Simulation summary

* reaction RuCl(CO)2* → RuCl(CO)* + CO* on Ru/Si-terminated CsCl-type RuSi(110): rev-vdW-DF2 (remark: this method puts whole depositions too far uphill) reaction energy (each species adsorbed separately) -0.05 eV
* aqueous cleavage of the Si-H bond of SiH-H on an edge of a ten-atom cage cut from silicon and capped with H, as on a (100) face (a cluster model of silicon) by HF2⁻, 3 additional explicit water molecules, 1 M etchant, associative mechanism: LC-ωPBE-D3(BJ)/SMD//B3LYP-D4 (remark: this method missed its lab check; a structure keeps a stray imaginary mode; the vibrations don't confirm a saddle) Gibbs energy of the first transition state relative to the separated reactants (Si-F forms, 25 °C) 109.1 kJ/mol
* gas-phase bond fission of H3PO3 yielding PO(OH)2 + H, parent molecule: phosphonic acid: B2GP-PLYP-D3(BJ)//ωB97X-D3(BJ) (remark: not checked against measurements) bond dissociation energy at 0 K 3.86 eV
* amorphous InGaZnO4, O atom (bonded to 3 In and 1 Zn; 2.76 Å from the defect) at an O vacancy (charge 0; the missing O was bonded to 1 In and 3 Zn; nearest metals In at 1.5 Å, Zn at 2.0 Å, Zn at 2.1 Å, Zn at 2.2 Å and Ga at 3.9 Å): r2SCAN meta-GGA (remark: such values missed their lab check; a learned potential made the glass) quadrupole coupling C_Q of ¹⁷O 2.34 MHz, field-gradient asymmetry η 0.36
* a-Si3N4 with an areal density of 4.3 per nm² for NH2 and 4.3 per nm² for NH, Mo(CO)6 adsorbed on a full inhibitor layer of butyltrihydroxysilane (bound by Si(nBu)(OH)3 + NH2* → SiC4H11O3* + NH3; 3.4 per nm²), less one molecule per cell,, 1.16 nm² supercell: r2SCAN+rVV10 (remark: not checked against measurements; one patch of a glass that a learned potential made; the reference layer relaxed to a lower form; the slab has a lower form) molecular adsorption energy (negative if bound) -0.82 eV
* bare TiN(100), reaction RuO4 → RuO3* + O* at a full inhibitor layer of isopropanol (bound by iPrOH → C3H7O* + ½ H2; 5.0 per nm²), less one molecule per cell,, 1.78 nm² cell, gas at 10 Pa: transition-state theory on optB88-vdW//r2SCAN+rVV10 (remark: not checked against measurements; from a constrained structure, not a true saddle; other bonds change too; with estimated vibrations) log10 of the reverse rate constant in s⁻¹ (250 °C) 10.5
* wurtzite Al0.75Sc0.25N doped with 4.17% La on the cation sites, zero pressure, single Al34Sc12La2N48 SQS realization, lowest switching path found with all atoms free to move independently, 48 f.u.: r2SCAN meta-GGA (remark: not checked against measurements) switching barrier 66.2 meV per formula unit
* Ni_Si at the NiSi2(111)/3C-SiC(111) coincidence interface with Si termination on both sides, antisite occupying an Si site 2.5 Å from the interface plane, one per 1.13 nm², surface cells matched 9:13, rotated by 13.9°, SiC strained 2.9% and 2.9%: r2SCAN meta-GGA (remark: not checked against measurements; an idealized interface, with no sites tried inside the SiC) segregation energy from a substitutional site in bulk NiSi2 (negative if bound) 0.52 eV